Simulation summary

compound, space group, case, functional, remark, result
tetragonal P2Rh2Sr, "I4/mmm, #139", r2SCAN-optimized geometry, LAK, -, average Fermi velocity 5.28 ×10⁵ m/s
"freestanding HfO2 membrane with (100) faces and 6 cation layers, derived from the antipolar orthorhombic Pbca polymorph", -, "top and bottom surfaces each with 2 HCl added per 26 Å², Miller indices of the 10.0 × 5.2 × 5.0 Å cell", r2SCAN+rVV10, not checked against measurements; sensitive to the arrangement of H; the k-mesh can miss a band edge, ionisation potential averaged over the two faces 8.02 eV; mean electron affinity of the two faces 3.87 eV; calculated Eg (counting any surface states) 4.2 eV
reaction Ti(N(CH3)2)3* → Ti(N(CH3)2)2* + N(CH3)2* on N/Ti-terminated TiN(100), -, -, RPBE//rev-vdW-DF2, this method puts whole depositions too far uphill, ΔEr (each adsorbed species calculated separately) 0.68 eV
gaseous CH2NH2, -, name: aminomethyl radical, ωB97M-V//ωB97X-D3(BJ), not checked against measurements; the ion is at best metastable, E(neutral) − E(anion) at the anion's equilibrium geometry 0.36 eV
electron-impact fragmentation of ZnHBr gas into the cation ZnBr⁺ and the atomic anion H⁻, -, -, CCSD(T)//ωB97X-D3(BJ), not checked against measurements, thermodynamic energy threshold E_thr at 0 K 11.29 eV
CH2CHC(O)CHCHCHC/Ni(111), -, -, rev-vdW-DF2, "this method missed its lab check; close to its periodic image, so may depend on the cell's size", "energy of formation from CH4(g), H2O(g) and H2(g) 7.04 eV"
gas-phase reaction AlMe(OMe)2 → Al(OMe)2 + Me, -, -, PBE0-D3(BJ), -, "interatomic distance from aluminum to the carbon atom of the leaving ligand in the reactant 1.937 Å; sum of Wiberg-Mayer bond orders to the leaving ligand 0.83; k_rel (relaxed force constant) of the bond undergoing dissociation 244 N/m; total Bader charge of the departing ligand in the reactant complex -0.73 e; vertical bond dissociation energy, electronic energy only 391 kJ mol⁻¹"
gaseous InCl2(hfac), -, hfac: hexafluoroacetylacetonato, PBE0-D3(BJ), -, In-Cl bond length (central atom to ligand) 2.294 Å; In-O bond length (central atom to ligand) 2.125 Å; central In atomic charge from intrinsic atomic orbitals 1.16 e; Bader charge of the central In atom 1.80 e
"H-doped InGaZnO4 (R3m, 2.78% of O sites substituted, 1.4×10²¹ cm⁻³)", -, "crystal with Ga and Zn in separate layers, periodic array of neutral dopants, site beside 1 Ga and 3 Zn, at the undoped r2SCAN lattice, site symmetry m, no spin-orbit coupling", DFT-r2SCAN, the same calculation in HSE06 missed its lab check, calculated ΔEg on doping (host-like band edges) 0.309 eV
adsorbed HF on Ru(0001) with preadsorbed O at 11.8 atoms/nm², -, simulation cell of 1.02 nm² in the surface plane, rev-vdW-DF2, -, net Bader charge of the adsorbate -0.01 e; change in work function due to adsorption 0.16 eV; largest harmonic frequency of the adsorbed species 3787 cm-1
Σ21 (541)[-111] symmetric tilt grain boundary in bcc Nb, -, -, DFT-r2SCAN, may depend on the cell's size, "r_void,max (void center to nearest nucleus) 2.03 Å"
"ordinary bond between two As atoms in the near-interface region of Al2O3 on (001)-oriented, As-terminated In0.5Ga0.5As", -, "1.2 Å into the In0.5Ga0.5As from interface 2, the lower As-terminated (001) face of In0.5Ga0.5As against Al2O3, at a site bonded to 1 Al + 1 As + 1 Ga + 1 In, Fermi level at the VBM of In0.5Ga0.5As", HISS, one site in one model; a lower state of another sort isn't counted; not checked against measurements, formation energy for charge 0 with the neutral as-built site as zero 0.00 eV
gas-phase reaction SiMe3(OMe) + HF → SiMe2F(OMe) + CH4, -, -, PBE0-D3(BJ), not checked against measurements; the barrier from the reactants' complex may be much higher, "one-step barrier height in enthalpy at 298 K with respect to the free reactants 120.7 kJ mol⁻¹; S(TS) − ΣS(separated reactants) at 298 K and 1 bar, one step -151 J/(mol K)"
CoSi2, Fm-3m, "randomly placed Si vacancies, 2.9 per 100 lattice sites, or 4% of the Si sites", r2SCAN on PBEsol geometries, -, DOS at EF 0.34 states/(eV atom)
gaseous GaO2, -, name: gallium dioxide, binary-encounter-Bethe (BEB) theory on Hartree-Fock orbitals with an ωB97M-V threshold, not checked against measurements, total ionisation cross section σ_ion for 100 eV electrons 5.49 Å²; total ionisation cross section σ_ion for 200 eV electrons 4.85 Å²; total ionisation cross section σ_ion for 500 eV electrons 3.21 Å²; total ionisation cross section σ_ion for 1000 eV electrons 2.08 Å²
tBuCOOH adsorbed on amorphous Si3N4 with 4.3 NH2 and 4.3 NH per nm², -, "coverage 0.86 × 10¹⁴ cm⁻², molecular state", r2SCAN+rVV10, "one small patch, and a learned potential made the glass; the surface is metastable, as it has a lower form", shortest H···N hydrogen-bond distance (adsorbate O-H donor) 1.61 Å; largest change in O–H bond distance upon adsorption 0.074 Å; largest change in C–O bond distance upon adsorption -0.036 Å; largest Δr(C–C) upon adsorption 0.010 Å